r2SCAN+SOC predicts that a (110) slab of cubic lutetium polonide (LuPo) (space group Fm-3m, cubic) (6.5 Å thick layer) (remark: doubtful) has a density of electronic states g(E) within roughly 0.2 eV on either side of the Fermi level of 0.829 states/eV per atom. GAM predicts that a (10-10) slab of hexagonal LaNi2In (space group P63/mmc, hexagonal) (11.5 Å thick layer) (remark: doubtful: it includes the strain energy of another functional's geometry) has a γ_surf of 1.30 J m-2. HSEsol predicts that the (11-20) surface of Mn2IrN (space group P-6m2) (9.2 Å film) has a maximum site-projected spin moment of 3.785 Bohr magnetons. rVV10 predicts that orthorhombic ordered W0.5Mo0.5Te2 (space group Cmm2, orthorhombic) has a lowest zone-centre optic mode frequency (negative when imaginary) of 68.82 cm⁻¹.